{"compound": "GdNaCs2HF5", "space_group": "I4mm", "method": "r2SCAN", "bulk elastic modulus [GPa]": 33}
{"compound": "phenakite-type BeP2N4", "method": "r²SCAN+rVV10", "volume per atom [Å3/atom]": 9.2}